{"compound": "reaction Al(CH3)3* → Al(CH3)2* + CH3* on Al/Ni-terminated NiAl(110) precovered with 3.0 (EtCp) per nm²", "system": "A = 1.64 nm²", "method": "harmonic transition-state theory on RPBE//rev-vdW-DF2", "remark": "the saddle has no imaginary mode on a rigid slab; the layer rearranges into a higher form than its reference, and a lower one may exist", "log10 of the backward rate constant in s⁻¹ (300 °C, per site at unit coverages)": 8.3}
{"compound": "the reaction CH2C* → CH2* + C* on Si-terminated HfSi(210) (axes b < c < a)", "method": "harmonic transition-state theory on RPBE//rev-vdW-DF2", "remark": "the surface itself rearranges", "log10 of the backward rate constant in s⁻¹ (300 °C, per site at unit coverages)": 1.2}
{"compound": "conversion of adsorbed HCHO to adsorbed HCO plus adsorbed hydrogen on Ru(0001) covered beforehand by 1.3 DMPD per nm²", "system": "1.59 nm² cell, dmpd: 2,4-dimethylpentadienyl", "method": "harmonic transition-state theory on RPBE//rev-vdW-DF2", "remark": "an adsorbed state may be short-lived", "log10 of the backward rate constant in s⁻¹ (300 °C, per site at unit coverages)": 6.8}
{"compound": "loss of one O atom from adsorbed HCOOH to the Mo(321) surface, leaving CHOH* and O*, at a CO precoverage of 9.0 per nm²", "system": "A = 1.11 nm²", "method": "harmonic transition-state theory on r2SCAN+rVV10//rev-vdW-DF2", "remark": "the same calculation in rev-vdW-DF2 missed its lab check on clean surfaces' barriers; the layer rearranges into a higher form than its reference, and a lower one may exist; the layer has a lower arrangement that the search missed; the barrier may be too high, as the path starts above the reactants' lowest state; the search may have missed a lower arrangement of the layer", "log10 of the backward rate constant in s⁻¹ (300 °C, per site at unit coverages)": -0.7}
{"compound": "SiH3Cl* → SiH2Cl* + H* on Br-precovered, Si-terminated Mo3Si(110) (7.4 Br/nm²)", "system": "A = 1.35 nm²", "method": "harmonic transition-state theory on RPBE//rev-vdW-DF2", "remark": "the layer rearranges into a higher form than its reference, and a lower one may exist", "log10 of the backward rate constant in s⁻¹ (300 °C, per site at unit coverages)": 8.5, "log10 of the reaction probability per collision from the gas (300 °C, if the layer doesn't block it)": -20.8}
{"compound": "Ta(CH3O)4(NH2)(ads) → Ta(CH3O)4(NH)(ads) + H(ads) on ε-TaN(10-11) (N termination)", "method": "harmonic transition-state theory on r2SCAN+rVV10//rev-vdW-DF2", "remark": "the same calculation in rev-vdW-DF2 missed its lab check on barriers", "log10 of the backward rate constant in s⁻¹ (300 °C, per site at unit coverages)": -5.5}
{"compound": "the reaction CH2CHCH2* → CH2CCH2* + H* on Ni-terminated δ-Ni2Si(100) (axes b < a < c) precovered with 1.9 Cl per nm²", "system": "1.05 nm² cell", "method": "harmonic transition-state theory on rev-vdW-DF2", "remark": "this method missed its lab check on clean surfaces' barriers; the layer rearranges into a higher form than its reference, and a lower one may exist", "log10 of the backward rate constant in s⁻¹ (300 °C, per site at unit coverages)": 10.8}
{"compound": "reaction RhCl(PF3)2* + B* → Rh(PF3)2* + BCl* on the Rh(100) surface", "method": "harmonic transition-state theory on rev-vdW-DF2", "remark": "this method missed its lab check on barriers; a ligand is bound by another atom than usual; the barrier may be far too high, as the path may not begin at the reactant's lowest pose", "log10 of the backward rate constant in s⁻¹ (300 °C, per site at unit coverages)": 7.7}
{"compound": "SiH3Cl(a) → SiH2Cl(a) + H(a) on Si-terminated t-WSi2(112) predosed to a coverage of 12.9 O atoms/nm²", "system": "A = 1.24 nm²", "method": "harmonic transition-state theory on RPBE//rev-vdW-DF2", "remark": "the surface itself rearranges; may include a further rebuilding of the surface", "log10 of the backward rate constant in s⁻¹ (300 °C, per site at unit coverages)": 0.2, "log10 of the reaction probability per collision from the gas (300 °C, if the layer doesn't block it)": -18.2}
{"compound": "the reaction CH2C(CH)N* → CH2CN* + CH* on Al/Cu-terminated η2-CuAl(001) (axes b < c < a)", "method": "harmonic transition-state theory on r2SCAN+rVV10//rev-vdW-DF2", "remark": "the same calculation in rev-vdW-DF2 missed its lab check on barriers", "log10 of the backward rate constant in s⁻¹ (300 °C, per site at unit coverages)": -1.9}
{"compound": "reaction Si2H6* → 2 SiH3* on Ir(111) precovered with 2.5 Me-amd per nm²", "system": "1.61 nm² cell, Me-amd: N,N'-dimethylacetamidinate", "method": "harmonic transition-state theory on RPBE//rev-vdW-DF2", "remark": "a bond is so stretched that an adsorbate may be little more than its pieces; the path may rise further; only an estimate, as no saddle converged", "log10 of the backward rate constant in s⁻¹ (300 °C, per site at unit coverages)": -24.7}
{"compound": "I2* dissociation into 2 I* on the Co/Si-terminated CoSi2(110) surface", "method": "harmonic transition-state theory on r2SCAN+rVV10//rev-vdW-DF2", "remark": "the same calculation in rev-vdW-DF2 missed its lab check on barriers; no saddle, as the path falls straight to the products; a reactant or product has no intact minimum", "log10 of the backward rate constant in s⁻¹ (300 °C, per site at unit coverages)": -6.5}
{"compound": "reaction CO* → C* + O* on Ru/Si-terminated CsCl-type RuSi(110) precovered with 14.4 Si per nm²", "system": "A = 0.97 nm²", "method": "harmonic transition-state theory on r2SCAN+rVV10//rev-vdW-DF2", "remark": "the same calculation in rev-vdW-DF2 missed its lab check on clean surfaces' barriers; the surface itself rearranges", "log10 of the backward rate constant in s⁻¹ (300 °C, per site at unit coverages)": -16.4, "log10 of the reaction probability per collision from the gas (300 °C)": -8.6}
{"compound": "dissociation of adsorbed CH3CHCH2 into adsorbed CH2CHCH2 and H on AlCl-precovered Al/Co-terminated CoAl(110) (6.6 AlCl/nm²)", "system": "A = 0.91 nm²", "method": "harmonic transition-state theory on RPBE//rev-vdW-DF2", "remark": "an adsorbed state may be short-lived; the layer rearranges into a higher form than its reference, and a lower one may exist", "log10 of the backward rate constant in s⁻¹ (300 °C, per site at unit coverages)": 1.9}
{"compound": "the reaction SiClI3* → SiI3* + Cl* on Si-terminated hexagonal MoSi2(10-11)", "method": "harmonic transition-state theory on r2SCAN+rVV10//rev-vdW-DF2", "remark": "the same calculation in rev-vdW-DF2 missed its lab check on barriers; the surface itself rearranges; an adsorbate has partly split", "log10 of the backward rate constant in s⁻¹ (300 °C, per site at unit coverages)": -9.8}
{"compound": "the reaction SiH3Cl* → SiH2Cl* + H* on Si-terminated NbSi2(10-12) precovered with 3.9 N(CH3)2 per nm²", "system": "1.53 nm² cell", "method": "harmonic transition-state theory on r2SCAN+rVV10//rev-vdW-DF2", "remark": "the same calculation in rev-vdW-DF2 missed its lab check on clean surfaces' barriers; the layer rearranges into a higher form than its reference, and a lower one may exist", "log10 of the backward rate constant in s⁻¹ (300 °C, per site at unit coverages)": 3.4}
{"compound": "AlH(CH3)2Cl* dissociating to Al(CH3)2Cl* + H* on Al/Cu-terminated θ-CuAl2(101)", "method": "harmonic transition-state theory on optB88-vdW//rev-vdW-DF2", "remark": "the same calculation in rev-vdW-DF2 missed its lab check on barriers; no saddle was found on the path", "log10 of the backward rate constant in s⁻¹ (300 °C, per site at unit coverages)": 9.0}
{"compound": "the reaction TaF* → Ta* + F* on Al-terminated Al3Ta(110) precovered with 9.3 C per nm²", "system": "1.4 nm² cell", "method": "harmonic transition-state theory on optB88-vdW//rev-vdW-DF2", "remark": "the same calculation in rev-vdW-DF2 missed its lab check on clean surfaces' barriers; the surface itself rearranges; the layer rearranges into a lower form than its reference; the layer has a lower arrangement that the search missed; the barrier may be too high, as the path starts above the reactants' lowest state; the saddle has no imaginary mode on a rigid slab; counts from the reactant's rearranged layer; the top may be too high, as its layer is in a higher form than the reactant's; the search may have missed a lower arrangement of the layer; may include a further rebuilding of the surface; the barrier may be too low, as DFT didn't follow the whole path", "log10 of the backward rate constant in s⁻¹ (300 °C, per site at unit coverages)": -7.7}
{"compound": "the reaction Zr(MeCp)* + H* → Zr* + MeCpH* on Al-terminated D023-ZrAl3(110)", "system": "MeCpH: 1-methylcyclopentadiene", "method": "harmonic transition-state theory on optB88-vdW//rev-vdW-DF2", "remark": "the same calculation in rev-vdW-DF2 missed its lab check on barriers; the path's real top is probably higher; only an estimate, as no saddle converged", "log10 of the backward rate constant in s⁻¹ (300 °C, per site at unit coverages)": 7.6}
{"compound": "dissociation of adsorbed HCl into Cl and H on the mixed Ni/Si-terminated (111) surface of NiSi at a precoverage of 6.9 Cl per nm²", "system": "A = 1.16 nm²", "method": "harmonic transition-state theory on optB88-vdW//rev-vdW-DF2", "remark": "the same calculation in rev-vdW-DF2 missed its lab check on clean surfaces' barriers; the layer rearranges into a higher form than its reference, and a lower one may exist", "log10 of the backward rate constant in s⁻¹ (300 °C, per site at unit coverages)": 4.5}
{"compound": "reaction SiH3Cl* → SiH3* + Cl* on Si-terminated PtSi(011) (axes b < a < c) precovered with 3.8 CH2CHCH2 per nm²", "system": "A = 1.58 nm²", "method": "harmonic transition-state theory on RPBE//rev-vdW-DF2", "remark": "the barrier may be too high, as the path starts above the reactants' lowest state", "log10 of the backward rate constant in s⁻¹ (300 °C, per site at unit coverages)": -7.0, "log10 of the reaction probability per collision from the gas (300 °C, if the layer doesn't block it)": -18.9}
{"compound": "reaction AlH(CH3)2* → AlH(CH3)* + CH3* on Al-terminated RuAl(100) whose surface already holds 6.5 CH3 per nm²", "system": "A = 1.07 nm²", "method": "harmonic transition-state theory on RPBE//rev-vdW-DF2", "remark": "the layer rearranges into a higher form than its reference, and a lower one may exist", "log10 of the backward rate constant in s⁻¹ (300 °C, per site at unit coverages)": 7.3, "log10 of the reaction probability per collision from the gas (300 °C, if the layer doesn't block it)": -18.7}
{"compound": "SiBrN(CH3)2(ads) → SiN(CH3)2(ads) + Br(ads) on C54-TiSi2(131) (Si/Ti termination, a < b < c)", "method": "harmonic transition-state theory on rev-vdW-DF2", "remark": "this method missed its lab check on barriers; an earlier saddle may be higher", "log10 of the backward rate constant in s⁻¹ (300 °C, per site at unit coverages)": 1.0}
{"compound": "H loss from adsorbed AlH(CH3)2 to give Al(CH3)2* and H* on the Al/Sc termination of Al3Sc(111) after preadsorption of 8.6 Cl atoms nm⁻²", "system": "A = 1.16 nm²", "method": "harmonic transition-state theory on optB88-vdW//rev-vdW-DF2", "remark": "the same calculation in rev-vdW-DF2 missed its lab check on clean surfaces' barriers; the layer rearranges into a higher form than its reference, and a lower one may exist; the saddle has no imaginary mode on a rigid slab", "log10 of the backward rate constant in s⁻¹ (300 °C, per site at unit coverages)": 9.0}